crystal  system  theory  remark  result
amorphous indium zinc oxide with an atomic In:Zn ratio of 5:1  In atom (bonded to 6 O at 2.09 to 2.50 Å), defect-free, quenched sample 6  LAK on r2SCAN geometries  such values missed their lab check, which had only other elements; a learned potential made the glass  ¹¹⁵In C_Q -240 MHz
splitting of CHCCH(CH)O* into co-products CHCHO* and CHC* on the (100) face of rhodium  -  optB88-vdW//rev-vdW-DF2  the same calculation in rev-vdW-DF2 missed its lab check  activation barrier relative to the adsorbed reactant 0.61 eV
outward diffusion of O at the Al/Rh-terminated RhAl(110) surface  1.3 O atoms/nm², from its most stable site up to 2.15 Å deep to that on the surface  RPBE on rescaled rev-vdW-DF2 geometries  not checked against measurements  overall activation energy (no ZPE) 0.10 eV
a free-standing (001) film of 6 cation layers cut from monoclinic (P21/c) ZrO2  2×1 cell, bare, doped with 1 Ti for Zr per 54 Å² cell, dopants in the second cation layer  LDA on r2SCAN+rVV10 geometries  the same calculation in r2SCAN+rVV10 missed its lab check  segregation energy, E(Ti at this site) − E(Ti at film center) -0.167 eV per Ti
aqueous [Cu(H₂P₂O₇)(H₂O)₂]⁻ ion  distorted T-shaped, singlet, ligand bound by 1 phosphoryl O, protonated at phosphoryl O ×2; ligand, in any protonation state: pyrophosphate  ωB97M-V/SMD//B3LYP-D4 with no outer waters  -  ε_HOMO -8.569 eV; E_LUMO (possibly a diffuse state) 0.580 eV; continuum solvation free energy ΔG_solv -346.8 kJ/mol; dipole moment about the center of mass 13.48 D
CaF₂(111) surface  reaction Ca* + F* + C2H6(g) → Ca(C2H5)* + HF(g) at a top Ca atom (originally bonded to 7 F), 1.52 nm² cell  ωB97M-V//r2SCAN+rVV10  not checked against measurements  ligand uptake energy (negative = exothermic) 3.29 eV
cyclo[C(CH₃)(SiH)CHCHCHCH]* splitting into cyclo[C(CH₃)(Si)CHCHCHCH]* and H* on Si-terminated HfSi(210) (lattice axes b < c < a)  -  RPBE//rev-vdW-DF2  not checked against measurements  ΔE of reaction with adsorbates at infinite separation 0.34 eV
rearranged amorphous SiO₂ surface with free OH at an adsorbed HCl coverage of 4.1 nm⁻²  1.45 nm² cell  rev-vdW-DF2//r2SCAN+rVV10  a rebuilt layer, which a real surface needn't reach; one patch of a glass that a learned potential made  vacuum level shift relative to the unmodified surface, referenced to the electrostatic potential deep in the slab 0.56 eV